First-principles data

- HfZrSn2S8 in C2/m, neutral S vacancy (next to 1 Hf, 1 Sn and 1 Zr), 24-atom cell, from the pure elements: r2SCAN+SOC defect formation energy 1.97 eV
- Cs2TeO2F4 in C2/m, neutral Cs vacancy, 36-atom cell, from the pure elements: DFT-PBEsol defect formation energy 5.44 eV
- VMo2Se6 in Cm, neutral vacancy on the selenium sublattice (site 5 of 6), 27-atom host supercell, chemical potentials taken from the elemental phases: rVV10 defect formation energy 2.21 eV
- Ba2SiSSe3 in P21/m, neutral Se vacancy (site 2 of 2), 28-atom cell, from the pure elements: DFT-PBEsol defect formation energy 2.27 eV
- In3RhIr2Mg3 in P-62m, neutral boron interstitial, 27-atom host supercell, chemical potentials taken from the elemental phases: BLYP (remark: doubtful: it includes the strain energy of another functional's geometry) defect formation energy -0.02 eV
- ordered Sc0.25In0.375Ga0.375N in Cm, neutral vacancy on the nitrogen sublattice (site 1 of 8), 32-atom host supercell, chemical potentials taken from the elemental phases: SevenNet-l3i5 (machine-learned potential) defect formation energy 2.30 eV
- Al6InP4As3 in R3m, neutral hydrogen interstitial, 42-atom host supercell, chemical potentials taken from the elemental phases: N12 (remark: doubtful: it includes the strain energy of another functional's geometry) defect formation energy 1.79 eV
- Ru5Ir in P-62m, neutral Ru-on-Ir antisite, 36-atom cell, Ir-rich: DFT-HSE06 (remark: doubtful: it includes the strain energy of another functional's geometry) defect formation energy 0.19 eV
- Zr6FeZn in C2/m, neutral Zr vacancy (12-fold site), 32-atom cell, from the pure elements: MACE-MPA-0 (machine-learned potential) defect formation energy 2.38 eV
- Rh2LaP2 in P3_221, neutral phosphorus on the rhodium site (site 2 of 2), 30-atom host supercell, chemical potentials taken from the elemental phases: DFT-r2SCAN defect formation energy 2.57 eV
- Mg2BaAs2 in I4/mmm, neutral lithium interstitial, 45-atom host supercell, chemical potentials taken from the elemental phases: AM05 (remark: doubtful: it includes the strain energy of another functional's geometry) defect formation energy 0.85 eV
- C15 Mo2Zr in Fd-3m, neutral zirconium on the molybdenum site, zirconium-rich, 24 atoms/cell: DFT-r2SCAN (remark: doubtful) defect formation energy 0.58 eV
- ZrCu4Al8 in Immm, neutral C interstitial, 26-atom cell, from the pure elements: DFT-HSE06 (remark: doubtful: it includes the strain energy of another functional's geometry) defect formation energy 0.85 eV
- ordered Ga0.75Al0.25P0.5Sb0.5 in Pm, neutral vacancy on the gallium sublattice (site 1 of 3), 32-atom host supercell, chemical potentials taken from the elemental phases: DFT-PBEsol defect formation energy 1.85 eV
- MoAl12 in Im-3, neutral Al-on-Mo antisite, 52-atom cell, Mo-rich: AM05 (remark: doubtful: it includes the strain energy of another functional's geometry) defect formation energy 2.16 eV
- NaBaScSi2O7 in P21/m, neutral O vacancy (site 4 of 5), 24-atom cell, from the pure elements: DFT-r2SCAN defect formation energy 6.22 eV
- ZnCrAlS4 in Imma, neutral Al-on-Zn antisite, 28-atom cell, from the pure elements: DFT-PBEsol defect formation energy -0.14 eV
- Ga4Cu3IrSr2 in P-4m2, neutral vacancy on the strontium sublattice, 30-atom host supercell, chemical potentials taken from the elemental phases: DFT-PBEsol defect formation energy 3.34 eV
- TaNi6Ga in P-6m2, neutral Ni vacancy (site 2 of 2), 24-atom cell, from the pure elements: SOGGA (remark: doubtful: it includes the strain energy of another functional's geometry) defect formation energy 1.93 eV
- WPd12 in Im-3, neutral C interstitial, 26-atom cell, W-rich: DFT-r2SCAN defect formation energy 0.96 eV
- Au7GaSn2Sb2 in I4/mmm, neutral Au vacancy (10-fold site), 24-atom cell, from the pure elements: DFT-PBEsol defect formation energy 0.18 eV
- Ni3PtCo2Fe2 in Pmm2, neutral vacancy on the iron sublattice (next to 6 Co and 6 Ni), 32-atom host supercell, chemical potentials taken from the elemental phases: DFT-r2SCAN defect formation energy 2.31 eV
- In4Pd4Mg5 in P-1, neutral boron interstitial, 26-atom host supercell, chemical potentials taken from the elemental phases: DFT-HSE06 (remark: doubtful: it includes the strain energy of another functional's geometry) defect formation energy 2.58 eV
- SnVMo2S8 in P3m1, neutral vacancy on the molybdenum sublattice (site 1 of 2), 36-atom host supercell, chemical potentials taken from the elemental phases: r2SCAN+rVV10 defect formation energy 6.03 eV
- Zn2Ca2SrSi2 in R-3m, neutral interstitial calcium, 28-atom host supercell, chemical potentials taken from the elemental phases: DFT-r2SCAN defect formation energy 1.90 eV
- MnPbNa2Cl6 in R3, neutral interstitial chlorine, 30-atom host supercell, chemical potentials taken from the elemental phases: r2SCAN+rVV10 defect formation energy 0.26 eV
- Ga4AlAs4Sb in R3m, neutral Ga vacancy (site 1 of 4), 30-atom cell, from the pure elements: SOGGA (remark: doubtful: it includes the strain energy of another functional's geometry) defect formation energy 2.74 eV
- Ga7Ni3 in Im-3m, neutral vacancy on the nickel sublattice, gallium-rich, 40 atoms/cell: SOGGA (remark: doubtful: it includes the strain energy of another functional's geometry) defect formation energy 0.37 eV
- AlY2MgN in P4/mmm, neutral magnesium on the aluminum site, 40-atom host supercell, chemical potentials taken from the elemental phases: DFT-r2SCAN defect formation energy 1.27 eV
- C49-TiSi2, neutral vacancy on the silicon sublattice (8-fold site), titanium-rich, 30 atoms/cell: revTPSS (remark: doubtful: it includes the strain energy of another functional's geometry) defect formation energy 0.70 eV
- Mn3Rb2Se4 in Ibam, neutral interstitial manganese, 36-atom host supercell, chemical potentials taken from the elemental phases: r2SCAN+rVV10 (remark: not the ground state; doubtful: it includes the strain energy of another functional's geometry) defect formation energy 1.17 eV
- ordered In0.6Al0.4P0.6Sb0.4 in Cm, neutral antimony on the aluminum site (next to 4 P), 30-atom host supercell, chemical potentials taken from the elemental phases: DFT-HSE06 (remark: doubtful: it includes the strain energy of another functional's geometry) defect formation energy 1.87 eV